When Pd3Pt (I4/mmm) is calculated with HSE, the computed E_gap is 0.00 eV.
We ran r2SCAN+D3(BJ) on LuSb2O4Cl (P4/mmm) ((100)-plane biaxial strain: +0.8%) and found that its computed E_gap is 1.28 eV.
When Sr4GeSeI2 (P2/m) (using the Sr4GeTeI2 cell parameters) is calculated with r²SCAN, the computed E_gap is 0.56 eV.
When NiAl2 (Fm-3m) is calculated with BEEF-vdW, the computed E_gap is 0.00 eV.